Q: What does optB88-vdW give for SnCl3Br (Pmn21)?
A: The volume is 32.4 Å³ per atom.

Q: What does r2SCAN give for CdPd2Zn6 (P-62m)?
A: The volume is 15.1 Å³ per atom.

Q: What does PBEsol give for NbTa2C3 (C2/m)?
A: The volume is 11.0 Å³ per atom.

Task: estimate the PBEsol result for AlB3Bi2P2 (Cmm2).
Answer: volume 17.7 Å³ per atom